Calculated properties

r²SCAN run on AgPt4Tb in F-43m finished: theoretical density = 16.33 g/cm^3, formation energy with respect to competing phases = -51 meV/atom, total DOS at the Fermi energy = 0.78 per eV per atom
r²SCAN run on Pt2ErSi in Pnma finished: theoretical density = 14.21 g/cm^3, formation energy with respect to competing phases = -38 meV/atom, total DOS at the Fermi energy = 0.35 per eV per atom
r²SCAN run on alpha-VNaO3 in C2/c finished: theoretical density = 2.92 g/cm^3, formation energy with respect to competing phases = -45 meV/atom, energy of cohesion = 5.36 eV/atom [experimental value: density 2.91 g/cm³ (α, monoclinic, single crystal, directly measured)]
optB86b-vdW run on In2Hg2Te in R-3m finished: theoretical density = 8.60 g/cm^3, formation energy with respect to competing phases = 5 meV/atom, total DOS at the Fermi energy = 0.31 per eV per atom
r²SCAN run on Ba16BiAl31O64 in P1 finished: theoretical density = 4.23 g/cm^3, formation energy with respect to competing phases = 12 meV/atom, energy of cohesion = 6.20 eV/atom
r²SCAN run on Tc2Ba3O8 in R-3m finished: theoretical density = 5.58 g/cm^3, formation energy with respect to competing phases = 66 meV/atom, energy of cohesion = 5.56 eV/atom
r²SCAN run on MnPt4 in I4/m finished: theoretical density = 18.35 g/cm^3, formation energy with respect to competing phases = 68 meV/atom, energy of cohesion = 5.54 eV/atom, total DOS at the Fermi energy = 1.09 per eV per atom
r²SCAN run on TbHfON in R3m finished: theoretical density = 11.80 g/cm^3, formation energy with respect to competing phases = 233 meV/atom, total DOS at the Fermi energy = 0.23 per eV per atom
r²SCAN run on Zr3N2 in R-3c finished: theoretical density = 6.93 g/cm^3, formation energy with respect to competing phases = 31 meV/atom, energy of cohesion = 6.91 eV/atom, total DOS at the Fermi energy = 0.38 per eV per atom
r²SCAN run on ZnPd7Sr2P3 in I-4m2 finished: theoretical density = 7.88 g/cm^3, formation energy with respect to competing phases = 14 meV/atom, energy of cohesion = 4.19 eV/atom, total DOS at the Fermi energy = 0.39 per eV per atom
r²SCAN run on Ti2Co12P7 in P-6 finished: theoretical density = 7.29 g/cm^3, formation energy with respect to competing phases = -5 meV/atom, energy of cohesion = 4.93 eV/atom, total DOS at the Fermi energy = 0.40 per eV per atom
r²SCAN run on Na2ZnS2 in Ibam finished: theoretical density = 2.81 g/cm^3, formation energy with respect to competing phases = 11 meV/atom, energy of cohesion = 3.08 eV/atom
r2SCAN+rVV10 run on Mg2Cs3Cl7 in I4/mmm finished: theoretical density = 3.37 g/cm^3, formation energy with respect to competing phases = 5 meV/atom, energy of cohesion = 3.61 eV/atom
r2SCAN+rVV10 run on In4PdCe in Cmcm finished: theoretical density = 8.35 g/cm^3, formation energy with respect to competing phases = 2 meV/atom, energy of cohesion = 3.82 eV/atom, total DOS at the Fermi energy = 0.39 per eV per atom
r²SCAN run on GaZr2Si in Amm2 finished: theoretical density = 6.31 g/cm^3, formation energy with respect to competing phases = 8 meV/atom, energy of cohesion = 5.59 eV/atom, total DOS at the Fermi energy = 0.41 per eV per atom
r2SCAN+rVV10 run on Co3Pt7 in C2/m finished: theoretical density = 18.19 g/cm^3, formation energy with respect to competing phases = 24 meV/atom, energy of cohesion = 5.90 eV/atom, total DOS at the Fermi energy = 0.83 per eV per atom
r²SCAN run on SnZr15O32 in Im-3m, NM calculation finished: theoretical density = 6.30 g/cm^3, energy of cohesion = 7.27 eV/atom
r2SCAN+D4 run on BiAgS2 in R-3m finished: theoretical density = 7.22 g/cm^3, formation energy with respect to competing phases = 0 meV/atom [experimental value: BiAgS2 (matildite, P-3m1): density 6.9 g/cm³]
r²SCAN run on Al4Ir3Fe in P4/mmm finished: theoretical density = 11.91 g/cm^3, formation energy with respect to competing phases = 26 meV/atom, energy of cohesion = 5.89 eV/atom, total DOS at the Fermi energy = 0.21 per eV per atom
r²SCAN run on Nb3K2F9 in C2/m finished: theoretical density = 3.87 g/cm^3, formation energy with respect to competing phases = -8 meV/atom, energy of cohesion = 5.09 eV/atom
r²SCAN run on Nd2S3 in Pnma finished: theoretical density = 5.35 g/cm^3, formation energy with respect to competing phases = -55 meV/atom [experimental value: density 5.46 g/cm³ (orthorhombic, 298 K)]
rev-vdW-DF2 run on telluronevskite (Bi3TeSe2) in P-3m1 finished: theoretical density = 8.00 g/cm^3, formation energy with respect to competing phases = 0 meV/atom, total DOS at the Fermi energy = 0.05 per eV per atom
r2SCAN+rVV10 run on L12-ordered Pt3Co finished: theoretical density = 18.66 g/cm^3, formation energy with respect to competing phases = -2 meV/atom, energy of cohesion = 5.97 eV/atom, total DOS at the Fermi energy = 0.79 per eV per atom
r²SCAN run on Cu2MgGeSe4 in I-4 finished: theoretical density = 4.96 g/cm^3, formation energy with respect to competing phases = 24 meV/atom, energy of cohesion = 3.51 eV/atom
r²SCAN run on VTi3C2Sb2 in P3m1 finished: theoretical density = 6.59 g/cm^3, formation energy with respect to competing phases = 33 meV/atom, energy of cohesion = 5.54 eV/atom, total DOS at the Fermi energy = 0.43 per eV per atom
r2SCAN+rVV10 run on CuBi2KS4 in Cmc21 finished: theoretical density = 5.57 g/cm^3, formation energy with respect to competing phases = 2 meV/atom, energy of cohesion = 3.47 eV/atom
r²SCAN run on BiSr3O6 in R-3 finished: theoretical density = 5.40 g/cm^3, formation energy with respect to competing phases = 91 meV/atom, energy of cohesion = 4.65 eV/atom, total DOS at the Fermi energy = 0.70 per eV per atom
r2SCAN+rVV10 run on Zn5Ba3 in P63/mmc finished: theoretical density = 5.68 g/cm^3, formation energy with respect to competing phases = 5 meV/atom, energy of cohesion = 2.09 eV/atom, total DOS at the Fermi energy = 0.67 per eV per atom
r2SCAN+rVV10 run on Pd3PrCa2 in Cmmm finished: theoretical density = 6.78 g/cm^3, formation energy with respect to competing phases = 11 meV/atom, total DOS at the Fermi energy = 0.40 per eV per atom
r²SCAN run on Mo2WNb2 in Cmcm finished: theoretical density = 11.28 g/cm^3, formation energy with respect to competing phases = 23 meV/atom, energy of cohesion = 6.51 eV/atom, total DOS at the Fermi energy = 0.52 per eV per atom
r2SCAN+rVV10 run on Cs3TeF in Pm-3m finished: theoretical density = 4.70 g/cm^3, formation energy with respect to competing phases = -50 meV/atom, energy of cohesion = 3.12 eV/atom
r²SCAN run on InNaSb in P-3m1 finished: theoretical density = 4.55 g/cm^3, formation energy with respect to competing phases = 36 meV/atom, energy of cohesion = 2.38 eV/atom, total DOS at the Fermi energy = 0.01 per eV per atom